First-principles data

Compound	System	Functional	Remark	Internal electric field along the film normal (positive along the polarization) [MV/cm]
a shorted capacitor of tetragonal (P4mm) KNbO3 (001) between IrO2-ended SrIrO3(001) electrodes	17 cation planes thick, ending in KO, cubic perovskite SrIrO3 strained to fit the film, abrupt single-domain model	PBEsol on r2SCAN+rVV10 geometries	not checked against measurements; sensitive to spin; a band edge may be pinned at the Fermi level	-2.6
MFM capacitor at 0 V (ferroelectric: Pca21 Hf$_{0.5}$Zr$_{0.5}$O$_{2}$ (001), both electrodes: Mo (001))	8 cation monolayers, no alloy disorder, single-domain state, abrupt contacts to bcc Mo strained onto the film, P defined relative to centrosymmetric cubic fluorite	LDA on r2SCAN+rVV10 geometries	not checked against measurements; the electrode is strained by up to 5.6%	1.4